Calculated properties

F segregated to the Σ75 (3 -4 0)/(2 -11 10) asymmetric grain boundary (52.2°) in fcc Rh, lowest arrangement found, 3.69 solute atoms per nm²; r2SCAN + Landauer transport (remark: this method missed its lab check on pure metals' clean boundaries; the solute changed the boundary's structure); excess specific resistance relative to the clean boundary 0.133 fΩ m²; RA 0.547 fΩ m²; mean electron reflection probability for incidence from the (3 -4 0) grain 56.2 %; mean electron reflection probability for incidence from the (2 -11 10) grain 55.8 %; G/A (Landauer) 1.024 ×10¹⁵ S/m²
Σ3 (111) symmetric tilt grain boundary about the [1-10] axis in CsCl-type RuAl, with P substituting for Al, 1.62 solutes per nm² of boundary; PBEsol + Landauer transport (remark: the same calculation in r2SCAN missed its lab check on pure metals' clean boundaries; may not be converged); excess specific resistance relative to the clean boundary -0.15 fΩ m²; RA 1.35 fΩ m²; electron reflection coefficient R (mean) 65.1 %; G/A (Landauer) 0.4832 ×10¹⁵ S/m²
aluminum as an impurity at the Σ = 11 (113) symmetrical tilt boundary about [1-10] in b.c.c. molybdenum, taking the place of molybdenum atoms, 3.04 solute atoms per square nanometre; PBEsol + Landauer transport (remark: the same calculation in r2SCAN missed its lab check on pure metals' clean boundaries; may not be converged); excess specific resistance relative to the clean boundary 0.22 fΩ m²; RA 1.04 fΩ m²; electron reflection coefficient R (mean) 56.6 %; G/A (Landauer) 0.5459 ×10¹⁵ S/m²
Ta substituting for Sc at the Σ5 (210)[001] symmetric tilt grain boundary in L12 Al3Sc, 0.89 solutes per nm² of boundary; r2SCAN + Landauer transport (remark: this method missed its lab check on pure metals' clean boundaries; may not be converged); excess specific resistance relative to the clean boundary 0.030 fΩ m²; RA 1.56 fΩ m²; electron reflection coefficient R (mean) 47.4 %; G/A (Landauer) 0.3031 ×10¹⁵ S/m²
Σ3 (112) symmetric tilt grain boundary about the [1-10] axis in CsCl-type NiAl, with Al substituting for Ni, 1.24 solutes per nm² of boundary; PBEsol + Landauer transport (remark: the same calculation in r2SCAN missed its lab check on pure metals' clean boundaries; may not be converged); excess specific resistance relative to the clean boundary 0.036 fΩ m²; RA 0.316 fΩ m²; electron reflection coefficient R (mean) 25.0 %; G/A (Landauer) 0.7887 ×10¹⁵ S/m²
C interstitial at the asymmetric 70° (10 -6 -4 1)/(8 -6 -2 -9) grain boundary in hcp Ru, site 9 of 94, sorted from most to least stable with an ML potential, 0.99 solute atoms nm⁻²; r2SCAN + Landauer transport (remark: this method missed its lab check on pure metals' clean boundaries); excess specific resistance relative to the clean boundary 0.012 fΩ m²; RA 0.771 fΩ m²; mean electron reflection probability for incidence from the (10 -6 -4 1) grain 52.0 %; mean electron reflection probability for incidence from the (8 -6 -2 -9) grain 57.8 %; G/A (Landauer) 0.7116 ×10¹⁵ S/m²
Ti substituting for Al at the (101)[010] symmetric tilt grain boundary in θ-CuAl2, 1.08 solutes per nm² of boundary; PBEsol + Landauer transport (remark: the same calculation in r2SCAN missed its lab check on pure metals' clean boundaries; a lower structure of the clean boundary exists; may not be converged); excess specific resistance relative to the clean boundary 0.124 fΩ m²; RA 0.762 fΩ m²; electron reflection coefficient R (mean) 43.5 %; G/A (Landauer) 0.5715 ×10¹⁵ S/m²
fcc Ir Σ3(111)[1-10] symmetric tilt GB (coherent twin) with B solute, interstitial, 1.3 solute atoms/nm²; r2SCAN + Landauer transport (remark: this method missed its lab check on pure metals' clean boundaries; the solute hardly binds there; the solute's site lies off the boundary plane; may not be converged); excess specific resistance relative to the clean boundary 0.0289 fΩ m²; RA 0.127 fΩ m²; electron reflection coefficient R (mean) 19.4 %; G/A (Landauer) 1.526 ×10¹⁵ S/m²
interstitial N at an asymmetric Σ75 (3 -4 0)/(2 -11 10) GB in fcc Cu, 52.2°, site 47 of 90, sorted from most to least stable with an ML potential, 1.04 solute atoms nm⁻²; LAK + Landauer transport (remark: the same calculation in r2SCAN missed its lab check on pure metals' clean boundaries; may depend on the cell's size); excess specific resistance relative to the clean boundary 0.122 fΩ m²; RA 0.324 fΩ m²; electron reflection coefficient R (mean) 27.4 %; G/A (Landauer) 0.8467 ×10¹⁵ S/m²
substitutional Mg on Si sites at the (011) twin boundary in C54 TiSi2, solute coverage 3.53 nm⁻², axes a < b < c; PBEsol + Landauer transport (remark: the same calculation in r2SCAN missed its lab check on pure metals' clean boundaries; the solute hardly binds there; the solute's site lies off the boundary plane; may not be converged); excess specific resistance relative to the clean boundary 0.822 fΩ m²; RA 1.61 fΩ m²; electron reflection coefficient R (mean) 49.5 %; G/A (Landauer) 0.3084 ×10¹⁵ S/m²
Si in fcc Al (at the Σ3 (112)[1-10] STGB), taking the place of aluminum atoms, 1.28 solute atoms per square nanometre; LAK + Landauer transport (remark: the same calculation in r2SCAN missed its lab check on pure metals' clean boundaries; the solute changed the boundary's structure; may not be converged); excess specific resistance relative to the clean boundary -0.024 fΩ m²; RA 0.327 fΩ m²; electron reflection coefficient R (mean) 31.2 %; G/A (Landauer) 0.9551 ×10¹⁵ S/m²